Cr4Co8Al3Ge [R-3m] / DFT (r2SCAN) / site moments (Ge) -0.04 μB
cubic BaSrCeFeO6 [F-43m, No. 216] / r²SCAN+U / site moments (Ce) 0.04 μB / site moments (Fe) 3.60 μB
triclinic Mn3Fe2Cr(PO4)6 [P1, No. 1] / r²SCAN+U / site moments (Cr) 2.35 μB
monoclinic Ag2MnSe3 [C2/c, No. 15] / DFT (r2SCAN) / site moments (Ag) -0.04 μB / site moments (Mn) 3.73 μB
MnPaNpO6 [C2/c] / r²SCAN+U / site moments (Mn) 4.24 μB / site moments (Pa) 0.04 μB / site moments (Np) 1.82 μB
monoclinic KFeTiSe3 [P21/m, No. 11] / DFT (r2SCAN) / site moments (Fe) 3.20 μB / site moments (Ti) -0.59 μB
Y3Fe8Co [R-3m] / DFT (r2SCAN) / site moments (Co) 1.63 μB
trigonal BaEuCu2P2 [P-3m1, No. 164] / DFT (r2SCAN) / site moments (Eu) 6.76 μB / site moments (P) -0.04 μB
orthorhombic CaY2Au [Cmcm, No. 63] / DFT (r2SCAN) / site moments (Ca) 0.09 μB / site moments (Y) 0.13 μB
orthorhombic La4Pt2In [Pbam, No. 55] / DFT (r2SCAN) / site moments (In) 0.04 μB
monoclinic Ag2Cr2VS6 [C2/m, No. 12] / DFT (r2SCAN) / site moments (Cr) 2.65 μB / site moments (V) 1.24 μB
CsLiPuCl4 [P21/m] / r²SCAN+rVV10 / site moments (Pu) 5.38 μB